Simulation summary

H-Si(100) surface (2×1, 1 H on each dimer atom), etch step (*Si)2(*SiH)SiF + HF(g) + H2O(g) → (*Si)(*SiH)SiF2 + *SiH + H2O(g) (HF breaking the Si-Si back bond, with H2O as the proton's relay; biaxially strained by +2%), 1.23 nm² surface cell; r²SCAN+rVV10 (remark: not checked against measurements); coadsorption energy E_coads of both reactant molecules (negative = bound): -0.95 eV; energy of reaction for infinitely separated reactants and products: -0.96 eV; reaction energy from separated reactants to adsorbed products: -1.35 eV; E_des of the gaseous product: 0.39 eV
a-SiO₂ with 4.1 surface OH sites per nm², etch step (*O)2Si(OH)2 + H2O(g) + H2O(g) → (*O)Si(OH)3 + *OH + H2O(g) (H2O breaking the Si-O back bond, with a second H2O as the proton's relay; once the site has reacted with 1 H2O), four-coordinate Si site, Si-O = 1.62/1.63/1.63/1.64 Å in the initial state, 1.63 Å bond dissociates, 1.45 nm² periodic cell; r²SCAN+rVV10 (remark: not checked against measurements; one patch of a glass that a learned potential made; one site of one small amorphous model; the surface is metastable, as it has a lower form); coadsorption energy E_coads of both reactant molecules (negative = bound): -1.42 eV; energy of reaction for infinitely separated reactants and products: -0.44 eV; reaction energy ΔE at the most favourable site found (isolated reactants to isolated products): -0.57 eV; reaction energy from separated reactants to adsorbed products: -1.03 eV; E_des of the gaseous product: 0.58 eV
β-Si3N4(0001) with 6.0 OH and 6.0 NH per nm², etch step (*N)2SiF2 + HF(g) + NH3(g) → (*N)SiF3 + *NH + NH3(g) (HF breaking the Si-N back bond, with NH3 as the proton's relay; once the site has reacted with 1 HF; the site also has a dative bond to *NH2), 1.50 nm² cell; HSE06-D3(BJ)//r²SCAN+rVV10 (remark: not checked against measurements; a lower adsorbed state, with the proton already passed, may exist; a proton is already shared or passed in the adsorbed state; the surface is metastable, as it has a lower form); coadsorption energy E_coads of both reactant molecules (negative = bound): -1.65 eV
Ge(100)-(2×1), with one H on each dimer atom, etch step (*Ge)GeF3 + HF(g) + HF(g) → *GeH + GeF4(g) + HF(g) (HF breaking the last Ge-Ge back bond, with a second HF as the proton's relay; once the site has reacted with 2 HF), 1.28 nm² cell; HSE06-D3(BJ)//r²SCAN+rVV10 with a ωB97M-V cluster correction (remark: not checked against measurements); coadsorption energy E_coads of both reactant molecules (negative = bound): -0.70 eV